{"compound": "SnAlRu2", "space_group": "P4/mmm", "method": "WC", "remark": "doubtful: it includes the strain energy of another functional's geometry", "E_mix (ref. RuAl and RuSn, both Pm-3m) [meV per atom]": 2.196}